crystal & space group & method & volume by a learned potential, on a structure that it relaxed and DFT didn't [Å³ per atom] & formation energy by a learned potential, on a structure that it relaxed and DFT didn't [eV per atom] & energy above rivals by a learned potential, on a structure that it relaxed and DFT didn't [meV per atom] \\
\hline
PbMn$_{6}$O$_{12}$ & I4/m & a learned potential, on a structure that the potential relaxed and DFT didn't & 10.64 & -1.855 & -7 \\
La$_{4}$AsO$_{4}$I & Cmmm & a learned potential, on a structure that the potential relaxed and DFT didn't & 21.36 & -3.141 & 18 \\
V$_{3}$GeB$_{5}$ & P$\bar{3}$m1 & a learned potential, on a structure that the potential relaxed and DFT didn't & 9.04 & -0.623 & 51 \\
Sr$_{2}$NiSn$_{2}$ & P4/mbm & a learned potential, on a structure that the potential relaxed and DFT didn't & 27.18 & -0.405 & 218 \\
HgFe12O13Cl12 & Pm & a learned potential, on a structure that the potential relaxed and DFT didn't & 21.45 & -1.400 & 43 \\
Ba$_{2}$Pd & P6$_{3}$/mmc & a learned potential, on a structure that the potential relaxed and DFT didn't & 34.29 & -0.229 & 196 \\
NiRhGaGe & R3 & a learned potential, on a structure that the potential relaxed and DFT didn't & 13.26 & -0.532 & 23 \\
RuBe$_{2}$H$_{6}$ & Fm$\bar{3}$m & a learned potential, on a structure that the potential relaxed and DFT didn't & 5.98 & 0.145 & 288 \\
Ni$_{3}$AlSi$_{2}$ & Cmcm & a learned potential, on a structure that the potential relaxed and DFT didn't & 11.21 & -0.455 & 94 \\